Simulation summary

Rb3Ag2F6 [C2/c] by DFT-r2SCAN => crystallographic density D_x 4.75 g/cc, formation energy ΔE_cp relative to the most competing phases 11 meV atom⁻¹, cohesive energy of the solid 3.39 eV/atom
LaYO3 [R3c] by r2SCAN, of the electrons alone, at long wavelengths => birefringence Δn 0.056, refractive index 2.032